First-principles data

| Formula | Case | Functional | Remark | Thermochemical threshold at 0 K [eV] |
|---|---|---|---|---|
| the gas-phase dissociative ionization e⁻ + Mo(CNMe) → Mo⁺ + CNMe + 2 e⁻ | CNMe: methyl isocyanide | B2GP-PLYP-D3(BJ)//ωB97X-D3(BJ) | not checked against measurements; a ground state's spin is unsure; spin-contaminated | 7.60 |